crystal, symmetry, method, enthalpy of formation [eV per atom]
ZrMoS4, Cm, DFT (LDA), -1.39